When a substitutional rhenium impurity (ReSi) in diamond cubic Si (Fd-3m) (defect charge +1, spin quantum number 1, point symmetry close to -43m (T_d)) is calculated with DD-PBE0 on HSE06 geometries, the integrated spin density summed over all Re sites is 1.48 electrons and the integrated spin density summed over all Si sites is 0.52 electrons.